rev-vdW-DF2 predicts that the reaction of Mo(CH2CHCHCH2)3 gas with 12 O2 gas to form solid molybdenum, 12 CO2(g) and 9 H2(g) (remark: this method missed its lab check, putting depositions too far uphill) has an electronic reaction energy of -48.33 eV, a reaction free energy with each gas at 1 bar (200 °C) of -53.99 eV, a reaction free energy with each gas at 1 bar (300 °C) of -54.91 eV and a reaction free energy with each gas at 1 bar (400 °C) of -55.86 eV.
optB88-vdW//rev-vdW-DF2 predicts that the reaction Rh(EtCp)(CO)2(g) + 2 N2O(g) → Rh(s) + cyclo[C(CHCH3)CHCHCHCH](g) + 2 CO2(g) + 1/2 H2(g) + 2 N2(g) (remark: this method missed its lab check, putting depositions too far uphill) has an electronic reaction energy of -4.58 eV, a reaction free energy with each gas at 1 bar (200 °C) of -6.41 eV, a reaction free energy with each gas at 1 bar (300 °C) of -6.74 eV and a reaction free energy with each gas at 1 bar (400 °C) of -7.08 eV.
rev-vdW-DF2 gives the reaction 3 Mo(PF3)6(g) + 2 SiH2I2(g) → Mo3Si(s) + SiI4(g) + 18 PF3(g) + 2 H2(g) (remark: this method missed its lab check, putting depositions too far uphill) an electronic reaction energy of 7.73 eV, a reaction free energy with each gas at 1 bar (200 °C) of -5.80 eV, a reaction free energy with each gas at 1 bar (300 °C) of -8.34 eV and a reaction free energy with each gas at 1 bar (400 °C) of -10.83 eV.
r2SCAN+rVV10//rev-vdW-DF2 predicts that the reaction Ru(dmbd)(CO)3(g) + 2 CH3CH(CH3)OH(g) → Ru(s) + 2 CH3C(CH3)O(g) + 2 CH3CCH(g) + 3 HCHO(g) (dmbd: 2,3-dimethylbutadiene) (remark: this method missed its lab check, putting depositions too far uphill) has an electronic reaction energy of 7.51 eV, a reaction free energy with each gas at 1 bar (200 °C) of 3.76 eV, a reaction free energy with each gas at 1 bar (300 °C) of 3.09 eV and a reaction free energy with each gas at 1 bar (400 °C) of 2.42 eV.
r2SCAN+rVV10//rev-vdW-DF2 predicts that the reaction 1/2 IrSi(s) + Ir(EtCp)(cod)(g) → 1/2 Ir3Si(s) + 39/4 C(s) + 21/4 CH4(g) (cod: 1,5-cyclooctadiene) (remark: this method missed its lab check, putting depositions too far uphill) has an electronic reaction energy of -6.04 eV, a reaction free energy with each gas at 1 bar (200 °C) of -9.09 eV, a reaction free energy with each gas at 1 bar (300 °C) of -9.65 eV and a reaction free energy with each gas at 1 bar (400 °C) of -10.20 eV.
RPBE//rev-vdW-DF2 gives the reaction TaBr5(g) + 9/2 SiH4(g) → TaSi2(s) + 5/2 SiBr2(g) + 9 H2(g) (remark: this method missed its lab check, putting depositions too far uphill) an electronic reaction energy of 2.03 eV, a reaction free energy with each gas at 1 bar (200 °C) of -1.78 eV, a reaction free energy with each gas at 1 bar (300 °C) of -2.49 eV and a reaction free energy with each gas at 1 bar (400 °C) of -3.22 eV.
r2SCAN+rVV10//rev-vdW-DF2 gives the reaction 3 Rh(C2H4)2Cp(g) + 4 SiH3CH3(g) → Rh3Si4(s) + 3 CpH(g) + 8 C2H4(g) + 13/2 H2(g) (remark: this method missed its lab check, putting depositions too far uphill) an electronic reaction energy of -0.25 eV, a reaction free energy with each gas at 1 bar (200 °C) of -7.48 eV, a reaction free energy with each gas at 1 bar (300 °C) of -8.84 eV and a reaction free energy with each gas at 1 bar (400 °C) of -10.18 eV.
optB88-vdW//rev-vdW-DF2 predicts that the reaction Al(CH3)3(g) + RuO4(g) + 9/2 H2(g) → RuAl(s) + C2H6(g) + CH4(g) + 4 H2O(g) (remark: this method missed its lab check, putting depositions too far uphill) has an electronic reaction energy of -8.50 eV, a reaction free energy with each gas at 1 bar (200 °C) of -7.33 eV, a reaction free energy with each gas at 1 bar (300 °C) of -7.27 eV and a reaction free energy with each gas at 1 bar (400 °C) of -7.19 eV.
rev-vdW-DF2 predicts that the reaction Nb(N(CH3)2)5(g) + 19/2 SiH2Cl2(g) → NbSi2(s) + 4 SiHCl3(g) + 7/2 SiCl2(g) + 5 HCN(g) + 10 H2(g) + 5 CH4(g) (remark: this method missed its lab check, putting depositions too far uphill) has an electronic reaction energy of 9.79 eV, a reaction free energy with each gas at 1 bar (200 °C) of -2.92 eV, a reaction free energy with each gas at 1 bar (300 °C) of -5.20 eV and a reaction free energy with each gas at 1 bar (400 °C) of -7.49 eV.
optB88-vdW//rev-vdW-DF2 gives the reaction 4/3 AlH3(N(CH3)3)(g) + 1/2 [RhCl(CO)2]2(g) → RhAl(s) + 1/3 AlCl3(g) + 4/3 N(CH3)3(g) + 2 CO(g) + 2 H2(g) (remark: this method missed its lab check, putting depositions too far uphill) an electronic reaction energy of -1.32 eV, a reaction free energy with each gas at 1 bar (200 °C) of -3.84 eV, a reaction free energy with each gas at 1 bar (300 °C) of -4.32 eV and a reaction free energy with each gas at 1 bar (400 °C) of -4.80 eV.
rev-vdW-DF2 gives the reaction Co(Me-amd)2(g) + 2 SiH3N(CH3)2(g) → CoSi2(s) + 2 CH3NC(CH3)NCH2(g) + 2 CH3NCH2(g) + 5 H2(g) (Me-amd: N,N'-dimethylacetamidinate) (remark: this method missed its lab check, putting depositions too far uphill) an electronic reaction energy of 2.81 eV, a reaction free energy with each gas at 1 bar (200 °C) of -1.46 eV, a reaction free energy with each gas at 1 bar (300 °C) of -2.19 eV and a reaction free energy with each gas at 1 bar (400 °C) of -2.92 eV.
r2SCAN+rVV10//rev-vdW-DF2 predicts that the reaction Ru(acac)3(g) + SiCl4(g) + 25/2 H2(g) → RuSi(s) + 15/2 C2H4(g) + 4 HCl(g) + 6 H2O(g) (acac: acetylacetonate) (remark: this method missed its lab check, putting depositions too far uphill) has an electronic reaction energy of 2.52 eV, a reaction free energy with each gas at 1 bar (200 °C) of -0.01 eV, a reaction free energy with each gas at 1 bar (300 °C) of -0.80 eV and a reaction free energy with each gas at 1 bar (400 °C) of -1.53 eV.